Calculated properties

At the DFT (LDA) level, InIrF6 [R-3] (remark: without LO-TO splitting) shows a highest phonon wavenumber at q = 0 (without LO–TO splitting) of 575 cm⁻¹.
According to PET-OMat-S (machine-learned potential), SnPd2 [P63/mmc] (remark: without LO-TO splitting) has a highest phonon wavenumber at q = 0 (without LO–TO splitting) of 197 cm⁻¹.
At the Stillinger-Weber (force field) level, ordered HgSe0.8Te0.2 [R3m] (remark: without LO-TO splitting) shows a highest phonon wavenumber at q = 0 (without LO–TO splitting) of 213 cm⁻¹.
At the DFT-PBEsol level, Re3Ge [Pm-3n] (remark: without LO-TO splitting) shows a highest phonon wavenumber at q = 0 (without LO–TO splitting) of 212 cm⁻¹.
According to SevenNet-0 (machine-learned potential), Ta4Hf [Fmmm] (remark: without LO-TO splitting) has a highest phonon wavenumber at q = 0 (without LO–TO splitting) of 125 cm⁻¹.
According to DFT-PBEsol, AlCu6Ni [P4/mmm] (remark: without LO-TO splitting) has a highest phonon wavenumber at q = 0 (without LO–TO splitting) of 306 cm⁻¹.
At the DFT-HSE06 level, ordered HfCuGe0.5Si0.5Sb [P-4m2] (remark: without LO-TO splitting) shows a highest phonon wavenumber at q = 0 (without LO–TO splitting) of 300 cm⁻¹.
At the DFT-PBEsol level, AlPt2Mg [P4/mmm] (remark: without LO-TO splitting) shows a highest phonon wavenumber at q = 0 (without LO–TO splitting) of 357 cm⁻¹.
According to SevenNet-0 (machine-learned potential), SnCu2Ni5 [I4/mmm] (remark: without LO-TO splitting) has a highest phonon wavenumber at q = 0 (without LO–TO splitting) of 255 cm⁻¹.
According to vdW-DF2, LiBa2CuO4 [P4/mmm] (remark: without LO-TO splitting) has a highest phonon wavenumber at q = 0 (without LO–TO splitting) of 440 cm⁻¹.
At the DFT-PBEsol level, ZnCa3O4 [Amm2] (remark: without LO-TO splitting) shows a highest phonon wavenumber at q = 0 (without LO–TO splitting) of 526 cm⁻¹.
According to PET-OMat-S (machine-learned potential), Ni3PtFe2V2 [I4mm] (remark: without LO-TO splitting) has a highest phonon wavenumber at q = 0 (without LO–TO splitting) of 290 cm⁻¹.
At the PET-OMat-S (machine-learned potential) level, MgMnSe2 [P-4m2] (remark: without LO-TO splitting) shows a highest phonon wavenumber at q = 0 (without LO–TO splitting) of 276 cm⁻¹.
At the rVV10 level, C54H58Ge2 [P-1] (remark: without LO-TO splitting) shows a highest phonon wavenumber at q = 0 (without LO–TO splitting) of 3142 cm⁻¹.
According to DFT-PBEsol, Bi2GdO4Cl [P4/mmm] (remark: without LO-TO splitting) has a highest phonon wavenumber at q = 0 (without LO–TO splitting) of 525 cm⁻¹.
At the PET-OMat-S+D3(BJ) (machine-learned potential) level, C3H5N5 [P21/c] (remark: without LO-TO splitting) shows a highest phonon wavenumber at q = 0 (without LO–TO splitting) of 3087 cm⁻¹.